Simulation summary

Q: What does GGA-PBE give for SnSi7 in Amm2?
A: The theoretical smallest direct gap is 0.313 eV.

Q: What does MACE-MPA-0 (machine-learned potential) give for CoPtCu2 in P4mm?
A: The volume is 12.8 Å³/atom.

Task: estimate the HSE06 result for FeO₄ in C2/c, no. 15.
Answer: theoretical band gap 1.58 eV

Q: What does PET-MAD-S 1.6 (machine-learned potential) give for MgPbSSe in R3m, no. 160 (remark: without LO-TO splitting)?
A: The highest zone-center phonon is 230 cm-1.